Simulation summary

| Compound | Case | Functional | Remark | Result |
|---|---|---|---|---|
| Mn at the coincidence interface of Mo(110) with Si-terminated 3C-SiC(111) | one solute atom per 0.84 nm², matched at 6:5 surface cells, rotated by 19.5°, SiC strained by 2.3% and 0.2% | r2SCAN | not checked against measurements; an idealized interface, with no sites tried inside the SiC | solute segregation energy to the free Mo fracture surface relative to a substitutional site in bulk Mo (negative if bound) -0.79 eV |
| Zr at the bcc Mo Σ3(110) twist grain boundary | A = 0.84 nm² per solute | r2SCAN | not checked against measurements | FS segregation energy with the solute in its most stable site on either fracture surface, substitutional site in bulk Mo as zero (negative = bound) -1.04 eV |
| interfacial S at coincident Mo(110)/TiN(001) | areal solute density 1/0.84 nm⁻², commensurate 12:10 surface cells, θ = 26.2°, ε(TiN) = -1.9%, -4.1% | r2SCAN | not checked against measurements; an idealized interface, with no sites tried inside the TiN; the fracture surfaces are metastable | solute free-surface segregation energy, TiN fracture surface vs bulk Mo substitutional site (negative if favourable) -2.52 eV |
| niobium at the coincidence-lattice interface of molybdenum (110) with the tantalum-terminated (0001) face of WC-type TaN | areal solute density 1/1.05 nm⁻², commensurate 15:14 surface cells, θ = 0.4°, ε(TaN) = 1.4%, -0.7% | r2SCAN | not checked against measurements; an idealized interface, with no sites tried inside the TaN; the host has moments that may be an artifact | solute free-surface segregation energy, TaN fracture surface vs bulk Mo substitutional site (negative if favourable) 0.86 eV |